ordered Ta0.5Nb0.5N [P-6m2], under biaxial strain of +3% in the (0001) plane by LDA (VWN) => density of electronic states g(E) within roughly 0.2 eV on either side of the Fermi level 0.235 states/eV per atom, avg. Fermi velocity v_F 4.906 10⁵ m/s